Computed values

DFT (r2SCAN) predicts that an O atom (bonded to 2 In and 2 Zn; 3.73 Å from the defect) at an O vacancy (charge +2; the missing O was bonded to 1 In, 1 Ga and 2 Zn; nearest metals Ga at 2.0 Å, Zn at 2.1 Å, Zn at 2.2 Å, In at 2.4 Å and Ga at 3.5 Å) in amorphous form of InGaZnO4 (remark: not checked against measurements; a learned potential made the glass; without the cell's charged background, about 0.2 eV higher per unit of positive charge; with the core hole its sign may differ) has an initial-state O 1s binding-energy shift (relative to its element's mean in the defect-free film) of 0.71 eV and an initial-state O 1s binding-energy shift (relative to the same atom without the defect) of 0.10 eV.